Computed values

compound	system	theory	backward pull on the TiF unit 120.68 fs into the trajectory [eV/Å]	backward pull on the TiF unit 151.56 fs into the trajectory [eV/Å]
TiN(100) with 3 F substituted for each N at 1.4 per nm², from the bare surface	recoil ejection of TiF from the surface, one trajectory at 0 K in a 0.71 nm² cell, TiF recoiling as a unit along the outward normal with 8.397 eV, having 4 Ti-N and 1 Ti-F bonds to the surface and its Ti 1.79 Å under the highest atom	r2SCAN molecular dynamics	0.49	0.24